Simulation summary

CuMgO2 [P-6m2] by DFT (r2SCAN) -> volume 10.8 A^3/atom
ordered Mg0.25Zn0.75O [Amm2], uniaxial strain ∥ [010]: -2.4%, transverse dimensions constant by DFT (r2SCAN) -> energy relative to the unstrained structure 4.810 meV/atom, applied uniaxial stress (σ > 0 for tension) -5.375 GPa